First-principles data

PdAl₂ (Fm3̄m)
functional: HSE06
density of states within about 0.2 eV of the Fermi level: 0.320 states/eV per atom
mean Fermi velocity: 12.88 10⁵ m/s

GeSb (R3m)
functional: optB88-vdW
density of states within about 0.2 eV of the Fermi level: 0.116 states/eV per atom

MgMnSi (P4/nmm)
functional: r2SCAN
density of states within about 0.2 eV of the Fermi level: 0.516 states/eV per atom
spin polarisation near the Fermi level: -22.78 %
shear modulus (Hill average): 57.02 GPa
Young's modulus (Hill average): 136.9 GPa
elastic constant C11: 142.6 GPa
elastic constant C12: 39.10 GPa

Sc2ZrTaN4 (P2/m), +2.25% uniaxial strain along [001]
functional: r2SCAN
density of states within about 0.2 eV of the Fermi level: 0.267 states/eV per atom
energy relative to the unstrained cell: 6.699 meV/atom
uniaxial stress, positive in tension: 8.637 GPa

ZrTa₅Si₄ (P4/m)
functional: PBEsol
density of states within about 0.2 eV of the Fermi level: 0.513 states/eV per atom

IrSb (F4̄3m)
functional: HSE06
density of states within about 0.2 eV of the Fermi level: 0.496 states/eV per atom
mean Fermi velocity: 8.725 10⁵ m/s

In2BiTe (P4/mmm)
functional: GAM
density of states within about 0.2 eV of the Fermi level: 0.511 states/eV per atom
mean Fermi velocity: 7.614 10⁵ m/s

Co₃AlCu₂ (Amm2)
functional: HSE06
density of states within about 0.2 eV of the Fermi level: 0.343 states/eV per atom
spin polarisation near the Fermi level: -27.12 %
largest spin moment on one atom: 1.927 μB

AuAgPd₂In₂ (P3m1), +2% equibiaxial strain in (0001)
functional: PBEsol
density of states within about 0.2 eV of the Fermi level: 0.383 states/eV per atom
mean in-plane stress, positive in tension: 4.887 GPa

CuSe (I4/m), lattice fixed to that of AuSe
functional: PBEsol
density of states within about 0.2 eV of the Fermi level: 0.449 states/eV per atom

TiZr2C2 (Immm), +2% biaxial strain in the (001) plane
functional: r2SCAN
density of states within about 0.2 eV of the Fermi level: 0.508 states/eV per atom
energy relative to the unstrained cell: 14.62 meV/atom
mean in-plane stress, positive in tension: 7.836 GPa

Mg₂Au₂Ga (P4/mbm)
functional: PBEsol
density of states within about 0.2 eV of the Fermi level: 0.318 states/eV per atom
energy relative to the Immm structure: 4.08 meV/atom

D022 NbAl3 (I4/mmm)
functional: r2SCAN
density of states within about 0.2 eV of the Fermi level: 0.153 states/eV per atom
mean Fermi velocity: 3.014 10⁵ m/s
energy relative to the Pm-3m structure: -165.0 meV/atom

In₂B₂As₃Sb (Fmm2)
functional: PBEsol+D3(BJ)
density of states within about 0.2 eV of the Fermi level: 0.081 states/eV per atom

SbAl₄N₂As₃ (I4̄m2)
functional: MS-PBEl
remark: doubtful
density of states within about 0.2 eV of the Fermi level: 0.317 states/eV per atom

Cr₇Si (Pm3̄)
functional: LDA
density of states within about 0.2 eV of the Fermi level: 0.922 states/eV per atom
shear modulus (Hill average): 126.5 GPa
Young's modulus (Hill average): 330.7 GPa
elastic constant C11: 522.6 GPa
elastic constant C12: 166.3 GPa
elastic constant C44: 100.3 GPa

Lu6PdIn2 (P-62m), on the lattice of Y6PdIn2
functional: PBEsol
density of states within about 0.2 eV of the Fermi level: 1.264 states/eV per atom

Nb₄B₂GeSe (P6̄m2)
functional: r2SCAN
density of states within about 0.2 eV of the Fermi level: 0.359 states/eV per atom

Cd₆LaSc (P4/mmm), +1.6% biaxial strain parallel to (001), zero out-of-plane strain
functional: r2SCAN
density of states within about 0.2 eV of the Fermi level: 0.393 states/eV per atom
energy relative to the unstrained cell: 3.767 meV/atom
mean in-plane stress, positive in tension: 1.947 GPa

L12 Ni₃In, sheared by +5.4% between the [110] and [001] axes
functional: LDA
density of states within about 0.2 eV of the Fermi level: 1.090 states/eV per atom
mean Fermi velocity: 2.265 10⁵ m/s
spin polarisation near the Fermi level: -39.56 %
largest spin moment on one atom: 0.201 μB
energy relative to the unstrained cell: 12.35 meV/atom
shear stress: 5.993 GPa

Nb₂MoCu (P4/mmm)
functional: OFR2
density of states within about 0.2 eV of the Fermi level: 0.821 states/eV per atom
mean Fermi velocity: 3.511 10⁵ m/s

PdGeSe4 (P2/m), +1% biaxial strain in the (100) plane
functional: rev-vdW-DF2
density of states within about 0.2 eV of the Fermi level: 0.305 states/eV per atom
energy relative to the unstrained cell: 1.896 meV/atom
mean in-plane stress, positive in tension: 1.341 GPa

CaPdP (P63/mmc)
functional: PBEsol
density of states within about 0.2 eV of the Fermi level: 0.601 states/eV per atom
shear modulus (Hill average): 38.90 GPa
Young's modulus (Hill average): 101.8 GPa
elastic constant C11: 190.7 GPa
elastic constant C12: 109.9 GPa
elastic constant C13: 43.84 GPa

Y₂Mn₂Ga₂B (C2/m), +0.5% equibiaxial strain in (100)
functional: SOGGA
density of states within about 0.2 eV of the Fermi level: 0.640 states/eV per atom

Y₂CoPdC (P4/mmm), +2% biaxial strain parallel to (001), zero out-of-plane strain
functional: PBEsol
density of states within about 0.2 eV of the Fermi level: 0.481 states/eV per atom
energy relative to the unstrained cell: 11.64 meV/atom
mean in-plane stress, positive in tension: 5.260 GPa

CoNi₄Ag₃ (P4mm)
functional: PBEsol
density of states within about 0.2 eV of the Fermi level: 1.081 states/eV per atom
spin polarisation near the Fermi level: -66.34 %
largest spin moment on one atom: 1.775 μB

NbSi₂ (Cmcm)
functional: HSE12s+SOC
density of states within about 0.2 eV of the Fermi level: 0.317 states/eV per atom

WPtCu (I4mm)
functional: AM05
density of states within about 0.2 eV of the Fermi level: 0.469 states/eV per atom
mean Fermi velocity: 4.633 10⁵ m/s

In8GaSi (P1)
functional: AM05
density of states within about 0.2 eV of the Fermi level: 0.433 states/eV per atom

RbTmSe₂ (R3̄m)
functional: PBEsol+SOC
density of states within about 0.2 eV of the Fermi level: 2.050 states/eV per atom
largest spin moment on one atom: 1.429 μB
largest orbital moment on one atom, in size: 2.507 μB

Sr2IrInO6 (C2/m), +0.75% biaxial strain in the (001) plane
functional: PBEsol
density of states within about 0.2 eV of the Fermi level: 0.491 states/eV per atom
spin polarisation near the Fermi level: -76.57 %
largest spin moment on one atom: 1.080 μB
energy relative to the unstrained cell: 0.800 meV/atom
mean in-plane stress, positive in tension: 1.448 GPa

rock-salt YSe (Fm3̄m), ε_[001] = +0.8%, uniaxial
functional: LDA
density of states within about 0.2 eV of the Fermi level: 0.482 states/eV per atom
mean Fermi velocity: 8.601 10⁵ m/s
energy relative to the unstrained cell: 0.969 meV/atom
uniaxial stress, positive in tension: 1.721 GPa